transition-state theory on HSE06-D3(BJ)//r2SCAN+rVV10 run on amorphous Si3N4 with 4.3 NH2 and 4.3 NH per nm², HfCl4 adsorbed on a full inhibitor layer of 1,2-ethanedithiol (bound by ethanedithiol + NH2* → C2H5S2* + NH3; 3.4 per nm²), 1.16 nm² cell (remark: not checked against measurements; one patch of a glass that a learned potential made; the reference layer relaxed to a lower form; the slab has a lower form; with estimated vibrations) finished: Arrhenius Ea for molecular desorption at 250 °C = 1.24 eV, log10(k_des/s⁻¹) for molecular desorption at 150 °C = 2.6, log10(k_des/s⁻¹) for molecular desorption at 250 °C = 5.4, log10(k_des/s⁻¹) for molecular desorption at 350 °C = 7.4
transition-state theory on rev-vdW-DF2//r2SCAN+rVV10 run on W(110) (clean surface), (1-ethyl-1,4-cyclohexadiene)(ethylbenzene)ruthenium adsorbed, slab cell with a surface area of 1.13 nm² (remark: this method missed its lab check on desorption; crowded by its periodic images; the adsorbed molecule has a nearly broken bond) finished: Arrhenius Ea for molecular desorption at 250 °C = 5.02 eV, log10(k_des/s⁻¹) for molecular desorption at 150 °C = -38.8, log10(k_des/s⁻¹) for molecular desorption at 250 °C = -27.3, log10(k_des/s⁻¹) for molecular desorption at 350 °C = -19.6, log10(k_des/s⁻¹) for molecular desorption at 450 °C = -14.0
transition-state theory on optB88-vdW//r2SCAN+rVV10 run on methyl-terminated amorphous SiO2 with residual OH (2.8 Si-CH3 and 1.4 OH per nm²), a model of SiOCH, WF6 adsorbed, slab cell with a surface area of 1.45 nm² (remark: not checked against measurements; one patch of a glass that a learned potential made; the slab may have a lower form) finished: Arrhenius Ea for molecular desorption at 250 °C = 0.50 eV, log10(k_des/s⁻¹) for molecular desorption at 150 °C = 9.6, log10(k_des/s⁻¹) for molecular desorption at 250 °C = 10.8, log10(k_des/s⁻¹) for molecular desorption at 350 °C = 11.5, log10(k_des/s⁻¹) for molecular desorption at 450 °C = 12.0
transition-state theory on r2SCAN+rVV10 run on amorphous Al2O3 with 7.2×10¹⁴ OH/cm², Mo(CO)6 adsorbed on a full inhibitor layer of acetic acid (bound by AcOH + OH* → C2H3O2* + H2O; 5.4 per nm²), slab cell with a surface area of 1.11 nm² (remark: not checked against measurements; one patch of a glass that a learned potential made; the reference layer relaxed to a lower form; the slab has a lower form; with estimated vibrations) finished: Arrhenius Ea for molecular desorption at 250 °C = 0.45 eV, log10 of the pre-exponential for desorption of the adsorbed molecule without reaction, in s⁻¹, at 250 °C = 16.4, log10(k_des/s⁻¹) for molecular desorption at 150 °C = 11.0, log10(k_des/s⁻¹) for molecular desorption at 250 °C = 12.0, log10(k_des/s⁻¹) for molecular desorption at 350 °C = 12.7
transition-state theory on optB88-vdW//r2SCAN+rVV10 run on bare Cu(111), RuO4 adsorbed on a full inhibitor layer of butylphosphonic acid (bound by BuPO3H2 → PC4H10O3* + ½ H2; 5.4 per nm²), less one molecule per cell,, 1.48 nm² cell (remark: not checked against measurements; it binds more strongly between the inhibitors; the adsorbed precursor is ionized, so this holds only at about one per cell; the reference layer relaxed to a lower form; with estimated vibrations) finished: Arrhenius Ea for molecular desorption at 250 °C = 0.68 eV, log10(k_des/s⁻¹) for molecular desorption at 150 °C = 7.3, log10(k_des/s⁻¹) for molecular desorption at 250 °C = 8.9, log10(k_des/s⁻¹) for molecular desorption at 350 °C = 9.9
transition-state theory on r2SCAN+rVV10 run on TiN (100), bare, tetrakis(dimethylamido)hafnium adsorbed on a full inhibitor layer of bis(dimethylamino)dimethylsilane (bound by SiMe2(NMe2)2 → SiC4H12N* + C2H6N*; 1.1 per nm²), less one molecule per cell,, slab cell with a surface area of 1.78 nm² (remark: not checked against measurements; with estimated vibrations) finished: Arrhenius Ea for molecular desorption at 250 °C = 3.10 eV, log10 of the pre-exponential for desorption of the adsorbed molecule without reaction, in s⁻¹, at 250 °C = 24.4, log10(k_des/s⁻¹) for molecular desorption at 150 °C = -12.6, log10(k_des/s⁻¹) for molecular desorption at 250 °C = -5.5, log10(k_des/s⁻¹) for molecular desorption at 350 °C = -0.7
transition-state theory on optB88-vdW//r2SCAN+rVV10 run on Ru(0001) (clean surface), TiCl4 adsorbed on a full inhibitor layer of acetic acid (bound by AcOH → C2H3O2* + ½ H2; 7.6 per nm²), less one molecule per cell,, slab cell with a surface area of 1.57 nm² (remark: not checked against measurements; with estimated vibrations) finished: Arrhenius Ea for molecular desorption at 250 °C = 0.62 eV, log10(k_des/s⁻¹) for molecular desorption at 150 °C = 8.7, log10(k_des/s⁻¹) for molecular desorption at 250 °C = 10.2, log10(k_des/s⁻¹) for molecular desorption at 350 °C = 11.1